First-principles data

| Crystal | Symmetry | Method | net magnetic moment μ [μ_B/atom] |
|---|---|---|---|
| Zr4Sc2GeSe12 | No. 12 | r²SCAN | 0.0 |